When a zero-bias MIM junction of FE Hf0.5Zr0.5O2(111) (Pca2_1) with Ru(0001) on both sides (6 cation planes thick, ordered alloy, hcp Ru strained to fit the film, abrupt single-domain model, polarization counted from cubic fluorite, with Nb in place of the metal of the electrode's first plane at its top interface, at the bottom electrode) is calculated with r2SCAN+rVV10 (remark: this method missed its lab check; includes any change in the interface's bonding), the change in electron barrier height on polarisation reversal (pointing away from the electrode minus towards it) is -0.25 eV and the screening length λ_eff is -0.031 Å.
We ran RPBE on r2SCAN+rVV10 geometries on a shorted capacitor of wurtzite Al0.67Sc0.33N (0001) on Pt(111) and under Hf-ended HfN(111) (8 cation planes thick, ordered alloy with zigzag chains of the rarer cation, fcc Pt and rock-salt HfN strained to fit the film, abrupt single-domain model, at the top electrode) (remark: the same calculation in r2SCAN+rVV10 missed its lab check; a band edge may be pinned at the Fermi level; includes any change in the interface's bonding) and found that its change in electron barrier height on polarisation reversal (pointing away from the electrode minus towards it) is 0.53 eV.
When a shorted capacitor of wurtzite Al0.67Sc0.33N (0001) on Pt(111) and under W-ended WN(0001) (8 cation planes thick, ordered alloy with zigzag chains of the rarer cation, fcc Pt and NiAs-type WN strained to fit the film, abrupt single-domain model, at the bottom electrode) is calculated with RPBE on r2SCAN+rVV10 geometries (remark: the same calculation in r2SCAN+rVV10 missed its lab check; includes any change in the interface's bonding), the change in electron barrier height on polarisation reversal (pointing away from the electrode minus towards it) is -0.41 eV.
We ran PBEsol on r2SCAN+rVV10 geometries on a capacitor at V = 0 (film: wurtzite Al0.86B0.14N (0001), both electrodes: NiSi2 (111) with Si termination) (8 cation planes thick, ordered alloy (minority cations in zigzag chains), epitaxially strained fluorite-structure NiSi2, ideally abrupt interfaces, single polar domain) (remark: the same calculation in r2SCAN+rVV10 missed its lab check; the electrode is strained by up to 5.8%; an electrode reconstructed; includes any change in the interface's bonding) and found that its change in electron barrier height on polarisation reversal (pointing away from the electrode minus towards it) is -0.61 eV.
When a zero-bias MIM junction of FE Hf0.5Zr0.5O2(001) (Pca2_1) with Ir(110) on both sides (monodomain ordered-alloy ferroelectric 8 cation layers thick, fcc Ir constrained to its in-plane lattice, abrupt interfaces, polarization with respect to Fm-3m fluorite) is calculated with r2SCAN+rVV10 (remark: this method missed its lab check; includes any change in the interface's bonding), the change in electron barrier height on polarisation reversal (pointing away from the electrode minus towards it) is -0.36 eV and the screening length λ_eff is -0.027 Å.
We ran RPBE on r2SCAN+rVV10 geometries on a shorted capacitor of wurtzite Al0.67Sc0.33N (0001) on Mo(110) and under Ti-ended TiN(111) (8 cation planes thick, ordered alloy with zigzag chains of the rarer cation, bcc Mo and rock-salt TiN strained to fit the film, abrupt single-domain model, at the top electrode) (remark: the same calculation in r2SCAN+rVV10 missed its lab check; the top electrode is strained by up to 5.6%; includes any change in the interface's bonding) and found that its change in electron barrier height on polarisation reversal (pointing away from the electrode minus towards it) is -1.03 eV.
When a slab of hexagonal wurtzite ZnO(0001) in contact on both sides with the (0001) surface of short-circuited rhenium electrodes (t = 8 cation planes, hcp Re with in-plane lattice set to the film's, uniformly polarized) is calculated with PBEsol on r2SCAN+rVV10 geometries (remark: the same calculation in r2SCAN+rVV10 missed its lab check; an interface reacted; a band edge is near the Fermi level in r2SCAN+rVV10, so carriers may spill into the film; includes any change in the interface's bonding), the change in electron barrier height on polarisation reversal (pointing away from the electrode minus towards it) is -0.71 eV.
When a zero-bias MIM junction of FE HfO2(001) (Pca2_1) with Mo(110) on both sides (8 cation planes thick, bcc Mo strained to fit the film, abrupt single-domain model, polarization counted from cubic fluorite, with 1/2 O added and 1/2 H added for each outermost cation at its top interface, at the top electrode) is calculated with PBEsol with a finer k-mesh on r2SCAN+rVV10 geometries (remark: the same calculation in r2SCAN+rVV10 missed its lab check; includes any change in the interface's bonding), the change in electron barrier height on polarisation reversal (pointing away from the electrode minus towards it) is 0.16 eV.
When a wurtzite Al0.86Sc0.14N(0001) slab between two WSi2(110) contacts held at equal potential (8 cation planes thick, ordered alloy with zigzag chains of the rarer cation, tetragonal WSi2 strained to fit the film, abrupt single-domain model) is calculated with spin-polarized r2SCAN+rVV10 on geometries relaxed without spin (remark: the same calculation in r2SCAN+rVV10 missed its lab check; the electrode is strained by up to 7.7%; an electrode reconstructed; includes any change in the interface's bonding), the change in electron barrier height on polarisation reversal (pointing away from the electrode minus towards it) is -0.41 eV.
We ran PBEsol on r2SCAN+rVV10 geometries on a zero-bias junction of FE Hf0.5Zr0.5O2(001) (Pca2_1) with N-terminated TiN(111) on both sides (8 cation layers, ordered alloy, rock-salt TiN strained to match the film, abrupt interfaces, single domain, polarization referenced to cubic fluorite) (remark: the same calculation in r2SCAN+rVV10 missed its lab check; an electrode reconstructed; includes any change in the interface's bonding) and found that its change in electron barrier height on polarisation reversal (pointing away from the electrode minus towards it) is -1.44 eV.
When a T-phase (P4mm) PbZr0.5Ti0.5O3 (001) layer between two grounded Cu (001) contacts (16 cation planes thick, ending in (Zr,Ti)O2 below and PbO above, ordered alloy, fcc Cu strained to fit the film, single domain, at the top electrode) is calculated with PBEsol with a finer k-mesh on r2SCAN+rVV10 geometries (remark: the same calculation in r2SCAN+rVV10 missed its lab check; an interface reacted; a band edge may be pinned at the Fermi level; includes any change in the interface's bonding), the change in electron barrier height on polarisation reversal (pointing away from the electrode minus towards it) is 0.06 eV.
We ran PBEsol on r2SCAN+rVV10 geometries on a zero-bias junction of FE ZrO2(001) (Pca2_1) with Ti-terminated TiN(111) on both sides (8 cation planes thick, rock-salt TiN strained to fit the film, abrupt single-domain model, polarization counted from cubic fluorite, with 1/2 O removed for each outermost cation at its top interface, at the bottom electrode) (remark: the same calculation in r2SCAN+rVV10 missed its lab check; a band edge is near the Fermi level in r2SCAN+rVV10, so carriers may spill into the film; electrons in the film probably pin an interface's barrier; includes any change in the interface's bonding) and found that its change in electron barrier height on polarisation reversal (pointing away from the electrode minus towards it) is 0.19 eV.